{"compound": "clean amorphous Al2O3 surface", "system": "surface Al atom (bonded to 3 O, and to O of the adsorbate; 0.2 Å below the adsorbate-free surface's top heavy atom) beside adsorbed atomic O, adsorption density 0.90 nm⁻²", "method": "HSE06 ΔSCF on r²SCAN+rVV10 geometries", "remark": "one small patch, and a learned potential made the glass", "EB(Al 2p3/2) − EB(substrate Al 2p3/2) [eV]": -0.10}
{"compound": "NH2/H-terminated AlN(10-10) (one NH2 on each top-layer Al, one H on each top-layer N)", "system": "Al atom (in CH3Al; bonded to C, and to 3 N of the surface) of the adsorbed product of the step N-H* + N-AlMe2* → (N)2AlMe* + CH4 (earlier: AlMe3 monomer binds at N-H and loses Me as CH4), adsorption density 1.08 nm⁻²", "method": "PBEsol ΔSCF on r²SCAN+rVV10 geometries", "remark": "not checked against measurements; the product may have lower forms", "Al 2p3/2 chemical shift referenced to Al bonded to 3 C in trimethylaluminum (TMA) vapor [eV]": -1.93}
{"compound": "clean RuAl(110) surface", "system": "surface Al atom (bonded to 6 Ru and 3 Al, and to N of the adsorbate; 0.1 Å above the adsorbate-free surface's top heavy atom) beside reacted Sn(NMe2)4 (split into C6H18N3Sn (on Al and Ru) and C2H6N (on Al and Ru)), adsorption density 1.00 nm⁻²", "method": "RPBE ΔSCF on r²SCAN+rVV10 geometries", "remark": "its lab check passed, but had no case like this; other products may be lower", "EB(Al 2p3/2) − EB(substrate Al 2p3/2) [eV]": 0.43}
{"compound": "clean NiAl(110) surface", "system": "surface Al atom (bonded to 6 Ni and 4 Al, and to B of the adsorbate; level with the adsorbate-free surface's top heavy atom; one of 2 alike) beside reacted B2H6 (split into B2H5 (on Al and Ni) and H (on Ni)), adsorption density 1.08 nm⁻²", "method": "PBEsol ΔSCF on r²SCAN+rVV10 geometries", "remark": "its lab check passed, but had no case like this; other products may be lower", "EB(Al 2p3/2) − EB(substrate Al 2p3/2) [eV]": 0.27}
{"compound": "bare monoclinic HfO2(001)", "system": "Al atom (in C2H6Al; bonded to 2 C, and to 2 O of the surface) of reacted AlMe3 (split into C2H6Al (on Hf and O) and CH3 (on Hf)), coverage 0.95 per nm²", "method": "PBEsol ΔSCF on r²SCAN+rVV10 geometries", "remark": "not checked against measurements; the surface is metastable, as it has a lower form; other products may be lower", "Al 2p3/2 chemical shift referenced to Al bonded to 3 C in trimethylaluminum (TMA) vapor [eV]": -0.59}
{"compound": "a-SiO2 (4.1 Si-CH3/nm²)", "system": "Al atom (bonded to 3 C, and to O of the surface) of intact adsorbed AlEt3, adsorption density 0.69 nm⁻²", "method": "HSE06 ΔSCF on r²SCAN+rVV10 geometries", "remark": "not checked against measurements; one small patch, and a learned potential made the glass; at best metastable, as a reacted form is lower", "Al 2p3/2 core-level shift relative to Al bonded to 3 C in gas-phase AlEt3 [eV]": -1.96}